Calculated properties

According to SevenNet-l3i5+D3(BJ) (machine-learned potential), V_O^{×} (next to 3 La and 1 Y) in La2YLuO6 (P3m1) (30-atom cell, chemical potentials of the pure elements) has a defect formation enthalpy ΔHf of 6.6 eV.
According to LAK, P_Al^{×} (next to 1 As and 3 Sb) in Al6As2PSb3 (P31m) (36-atom cell, chemical potentials of the pure elements) (remark: doubtful: it includes the strain energy of another functional's geometry) has a defect formation enthalpy ΔHf of 2.3 eV.
According to PBE, a neutral P vacancy (site 4 of 5) in InGa4P5 (Cm) (30-atom cell, from the pure elements) (remark: doubtful: it includes the strain energy of another functional's geometry) has a defect formation enthalpy ΔHf of 2.9 eV.
According to rev-vdW-DF2, B_i^{×} in rock-salt hafnium nitride (32-atom supercell, N-rich conditions) (remark: doubtful: it includes the strain energy of another functional's geometry) has a defect formation enthalpy ΔHf of 4.1 eV.
According to r2SCAN, Ga_As^{×} (site 3 of 3) in In2Ga2As3Sb (Pm) (32-atom cell, chemical potentials of the pure elements) has a defect formation enthalpy ΔHf of 1.8 eV.
At the r2SCAN level, a neutral Se vacancy in CdMnSSe (R3m) (32-atom cell, from the pure elements) (remark: doubtful: it includes the strain energy of another functional's geometry) shows a defect formation enthalpy ΔHf of 2.6 eV.
According to PET-OMat-S (machine-learned potential), Ge_Si^{×} in Ge3Si3N8 (P-6) (28-atom cell, chemical potentials of the pure elements) has a defect formation enthalpy ΔHf of 2.5 eV.
At the AM05 level, a neutral Mg vacancy (next to 3 Se and 1 Te) in Mg6S2Se3Te (P3m1) (48-atom cell, from the pure elements) (remark: doubtful: it includes the strain energy of another functional's geometry) shows a defect formation enthalpy ΔHf of 4.2 eV.
At the r²SCAN+D3(BJ)-ATM level, Ti_Sn^{×} (next to 6 S) in TiSnS3Se (P3m1) (36-atom cell, chemical potentials of the pure elements) (remark: doubtful: it includes the strain energy of another functional's geometry) shows a defect formation enthalpy ΔHf of -2.4 eV.
According to LDA, V_N^{×} (next to 5 Nb and 1 Ta) in TaNb3N4 (Pmm2) (32-atom cell, chemical potentials of the pure elements) (remark: doubtful: it includes the strain energy of another functional's geometry) has a defect formation enthalpy ΔHf of 4.0 eV.
According to PET-OMAD-S (machine-learned potential), Ag_Al^{×} in Al3Ag (Pm-3m) (32-atom supercell, Al-rich conditions) has a defect formation enthalpy ΔHf of -0.5 eV.
According to PET-OMAD-S (machine-learned potential), a neutral Ga vacancy (site 6 of 6) in Ga2PAs (Pm) (24-atom cell, from the pure elements) has a defect formation enthalpy ΔHf of 3.8 eV.
According to AM05, V_O^{×} in hafnium oxide (HfO2) (P4_2/nmc) (24-atom supercell, Hf-rich conditions) (remark: doubtful: it includes the strain energy of another functional's geometry) has a defect formation enthalpy ΔHf of 1.1 eV.
At the vdW-DF-cx level, Sc_Ta^{×} (site 2 of 2) in YScTa2O8 (P2) (24-atom cell, chemical potentials of the pure elements) (remark: doubtful: it includes the strain energy of another functional's geometry) shows a defect formation enthalpy ΔHf of 3.9 eV.
At the SCAN level, V_Ta^{×} in TaNb2CN2 (P3m1) (24-atom cell, chemical potentials of the pure elements) (remark: doubtful: it includes the strain energy of another functional's geometry) shows a defect formation enthalpy ΔHf of 4.1 eV.
According to MACE-MPA-0 (machine-learned potential), Zn_Cd^{×} (site 2 of 3) in BeCd3Zn2S6 (P3m1) (36-atom cell, chemical potentials of the pure elements) has a defect formation enthalpy ΔHf of -0.5 eV.